Calculated properties

Li₃Hg (Pm3̄m)
functional: r²SCAN
E_f: -0.26 eV per atom

BaZnF4 (I4/mcm)
functional: GGA-PBE
E_f: -3.04 eV per atom